DFT results

ZrTa₂WC₄ (R3m) / r2SCAN+D3(BJ)-ATM / volume 11 Å^3/atom
OsOBrCl (C2/c) / DFT-LDA / volume 18 Å^3/atom
MoNi₂Si₃ (R3m) / r²SCAN / volume 14 Å^3/atom
CoPt₂ (I4/mmm) / PET-OMat-S (machine-learned potential) / volume 14 Å^3/atom
Cs₂KRbCa₄Bi₄ (I4mm) / HSE / volume 44 Å^3/atom
Mo₂CoB₂ (Immm) / r2SCAN+rVV10 / volume 10 Å^3/atom
Ti₉Zn₃C₂N (P-3m1) / r²SCAN / volume 14 Å^3/atom
Fr2GeAs2 (Ibam) / GGA-PBEsol / volume 37 Å^3/atom